{"formula": "clean W(110) surface", "case": "reaction HfCl4 → HfCl3* + Cl* at a full inhibitor layer of 1,2-ethanedithiol (bound by ethanedithiol → C2H5S2* + ½ H2; 3.4 per nm²), less one molecule per cell,, 1.48 nm² cell", "xc": "optB88-vdW//r²SCAN+rVV10", "remark": "not checked against measurements", "energy change of reaction from isolated reactants to adsorbed products [eV]": -1.96}
{"formula": "amorphous HfO2 with 6.7 OH/nm²", "case": "reaction Hf(NMe2)4 → HfC8H24N4(H)* (in which the surface's O-H bond parts, with what it took from the surface in brackets; Hf(NMe2)4 = tetrakis(dimethylamido)hafnium) at a full inhibitor layer of p-toluidine (bound by toluidine + OH* → C7H8N* + H2O; 4.2 per nm²), 1.19 nm² cell", "xc": "optB88-vdW//r²SCAN+rVV10", "remark": "not checked against measurements; a product has no bond to the surface, and might desorb; one patch of a glass that a learned potential made; other bonds change too", "energy change of reaction from isolated reactants to adsorbed products [eV]": 0.20}
{"formula": "clean Cu(111) surface", "case": "reaction HfCpCl3 → Hf(C5H5)Cl2* + Cl* (HfCpCl3 = trichloro(cyclopentadienyl)hafnium) at a full inhibitor layer of acetic acid (bound by AcOH → C2H3O2* + ½ H2; 6.7 per nm²), 1.48 nm² cell", "xc": "optB88-vdW//r²SCAN+rVV10", "remark": "not checked against measurements; the inhibitors move aside, over an unknown barrier", "energy change of reaction from isolated reactants to adsorbed products [eV]": -0.93}
{"formula": "(2×1)-reconstructed Si0.5Ge0.5(100) with each dimer atom capped by one Cl", "case": "reaction Cl* + SiH3Cl → H* + SiH2Cl2, 1.22 nm² cell", "xc": "HSE06-D3(BJ)//r²SCAN+rVV10", "remark": "not checked against measurements; one random arrangement of the alloy", "energy change of reaction from isolated reactants to adsorbed products [eV]": -0.20, "overall energy change of reaction from isolated reactants to isolated products [eV]": -0.06, "by-product desorption energy [eV]": 0.15}
{"formula": "amorphous SiO2 with 4.1 OH/nm²", "case": "reaction [C8H17O3P]H* + Hf(NMe2)4 → [C8H17O3P]Hf(NMe2)3* + HNMe2 (Hf(NMe2)4 = tetrakis(dimethylamido)hafnium) at a full inhibitor layer of octylphosphonic acid (bound by OctPO3H2 + OH* → PC8H18O3* + H2O; 4.1 per nm²), 1.45 nm² cell", "xc": "ωB97M-V//r²SCAN+rVV10", "remark": "not checked against measurements; a product has no bond to the surface, and might desorb; one patch of a glass that a learned potential made; other bonds change too; the slab has a lower form", "overall energy change of reaction from isolated reactants to isolated products [eV]": -0.74}
{"formula": "clean Mo(110) surface", "case": "reaction C3H9Si* + H2 → C3H10Si + H* at a full inhibitor layer of (diethylamino)trimethylsilane (bound by SiMe3(NEt2) → C4H10N* + SiC3H9*; 1.3 per nm²), 1.54 nm² cell", "xc": "r²SCAN+rVV10", "remark": "this method missed its lab check on layers' densities and losses", "overall energy change of reaction from isolated reactants to isolated products [eV]": 0.58}
{"formula": "pristine (100) surface of TiN", "case": "reaction Ru(EtCp)2 → C14H17Ru* + H* (by C-H scission, on the surface's metal atoms; Ru(EtCp)2 = bis(ethylcyclopentadienyl)ruthenium) at a full inhibitor layer of benzaldehyde (bound by benzaldehyde → benzaldehyde*; 2.2 per nm²), less one molecule per cell,, 1.78 nm² cell", "xc": "r²SCAN+rVV10", "remark": "not checked against measurements; its electronic state is in doubt; other bonds change too", "energy change of reaction from isolated reactants to adsorbed products [eV]": -0.60}
{"formula": "H/Si(110) (1 H on each first-layer Si)", "case": "reaction Si-H* + Ru(tmm)(CO)3 → Si-Ru(CO)3(tmm·H)* (Ru(tmm)(CO)3 = tricarbonyl(trimethylenemethane)ruthenium), 1.25 nm² cell", "xc": "HSE06-D3(BJ)//r²SCAN+rVV10", "remark": "not checked against measurements", "energy change of reaction from isolated reactants to adsorbed products [eV]": 0.08}